Calculated properties

compound & symmetry & system & method & remark & substitution energy [eV] \\
\hline
RhIr$_{3}$O$_{8}$ & No. 65 & P on the O site (P$_\text{O}$) (site 2 of 3), sublattice concentration 1/16 & PBEsol & - & 2.59 \\
Ge$_{3}$Si$_{7}$ & No. 160 & Al on the Ge site (Al$_\text{Ge}$) (site 2 of 3), sublattice concentration 1/9 & PBEsol & doubtful: it includes the strain energy of another functional's geometry & 0.87 \\
K2NaAlF6 & Fm-3m & Ag substituting for Na, 1 in 4 & PBE & - & 4.14 \\
Ti4CN3 & R-3m & B substituting for C, 1 in 4 & PBEsol & - & 1.03 \\
InSn & No. 221 & Ge on the In site (Ge$_\text{In}$), sublattice concentration 1/16 & LDA & doubtful: it includes the strain energy of another functional's geometry & 0.19 \\
GeC & Cm & Sb substituting for Ge (site 5 of 5), 1 in 15 & r2SCAN & - & 3.48 \\
Hf2SSeTe2 & P3m1 & Nb-on-Hf substitution (Nb_{Hf}) (site 2 of 4), 1-in-12 replacement & PBE+D3(BJ) & - & 1.28 \\
calcite-type GaBO3 & R-3c & Si substituting for B, 1 in 8 & SevenNet-l3i5 (machine-learned potential) & - & 1.44 \\
Sn$_{3}$SiGe$_{4}$ & No. 8 & Bi on the Sn site (Bi$_\text{Sn}$) (site 1 of 3), sublattice concentration 1/12 & PBEsol & - & 0.59 \\
SnSi$_{7}$Ge$_{8}$ & No. 1 & P on the Ge site (P$_\text{Ge}$) (site 8 of 8), sublattice concentration 1/16 & r2SCAN & doubtful: it includes the strain energy of another functional's geometry & 0.40 \\
ferroelectric LN & - & Mg on the Li site (Mg$_\text{Li}$), sublattice concentration 1/8 & SevenNet-0 (machine-learned potential) & - & -1.28 \\
B2 IrAl & - & Si on the Al site (Si$_\text{Al}$), sublattice concentration 1/16 & r2SCAN & - & 1.75 \\
NiPS & No. 198 & Se on the S site (Se$_\text{S}$), sublattice concentration 1/8 & PBE & - & 0.32 \\
TiNbAlC & No. 187 & Ge on the Al site (Ge$_\text{Al}$) (next to 6 Al and 6 Ti), sublattice concentration 1/8 & PBEsol & - & -0.52 \\
NbW$_{2}$MoSe$_{8}$ & No. 25 & Cl on the Se site (Cl$_\text{Se}$) (site 1 of 4), sublattice concentration 1/16 & r2SCAN+D3(BJ) & - & 0.42 \\
MgCd$_{4}$ZnS$_{6}$ & No. 156 & Hg on the Cd site (Hg$_\text{Cd}$) (site 3 of 4), sublattice concentration 1/16 & LDA & doubtful: it includes the strain energy of another functional's geometry & 0.82 \\
MgCdZnS$_{3}$ & No. 156 & Br on the S site (Br$_\text{S}$) (next to 3 Cd and 3 Zn), sublattice concentration 1/12 & PBE & doubtful: it includes the strain energy of another functional's geometry & 0.34 \\
Ca$_{2}$Mg$_{3}$In & No. 166 & Au on the Mg site (Au$_\text{Mg}$), sublattice concentration 1/12 & WC & doubtful: it includes the strain energy of another functional's geometry & -1.06 \\
SnCSi$_{6}$ & No. 160 & Al on the C site (Al$_\text{C}$), sublattice concentration 1/4 & LAK & doubtful: it includes the strain energy of another functional's geometry & -1.58 \\
CdHgTe2 & R3m & Li substituting for Hg, 1 in 7 & PBEsol & doubtful: it includes the strain energy of another functional's geometry & -0.74 \\
Ag (elemental silver) & No. 225 & Au at a substitutional site (Au$_\text{Ag}$), sublattice concentration 1/27 & SCAN & doubtful: it includes the strain energy of another functional's geometry & -0.28 \\
wurtzite-stannite copper cadmium germanium sulfide & No. 31 & Te on the S site (Te$_\text{S}$) (site 2 of 3), sublattice concentration 1/16 & PW91 & doubtful: it includes the strain energy of another functional's geometry & 1.18 \\
Ge2SiN4 & R3m & Sb substituting for Ge (4-fold site), 1 in 8 & PET-OMat-S (machine-learned potential) & - & 2.25 \\
LiPtF$_{6}$ & No. 148 & Sb on the Pt site (Sb$_\text{Pt}$), sublattice concentration 1/4 & PW91 & doubtful: it includes the strain energy of another functional's geometry & -6.39 \\